First-principles data

Compound  Symmetry  Functional  Result
V5Te8  #164  r2SCAN+rVV10  V 3d projected DOS at the Fermi level (states/eV per V atom) 1.34; Te 5s projected DOS at the Fermi level (states/eV per Te atom) 0.012; Te 5p projected DOS at the Fermi level (states/eV per Te atom) 0.23
Cu4ScP2  #166  DFT (r2SCAN)  electric field gradient Vzz at Sc 0.02 ×10²¹ V/m²; electric field gradient Vzz at P 1.03 ×10²¹ V/m²; P-site field-gradient asymmetry parameter 0.00
K3Ce3SnSe8  R-3m  r2SCAN+rVV10  avg. Bader charge (K) 0.81 e; avg. Bader charge (Ce) 1.84 e; avg. Bader charge (Sn) 1.26 e; avg. Bader charge (Se) -1.15 e
SnSr2N2  #64  hybrid DFT (HSE06)  calculated VBM–CBM gap 0.00 eV